First-principles data

| Compound | Theory | Remark | Energy of substitutional Y above the most favourable Y configuration there [eV] | Relative energy of the substitutional Y–vacancy pair on Ir sites, referenced to the most stable Y state there [eV] |
|---|---|---|---|---|
| Y diffusion in bulk fcc Ir | r2SCAN meta-GGA | this method missed its lab check | 0.00 | 1.20 |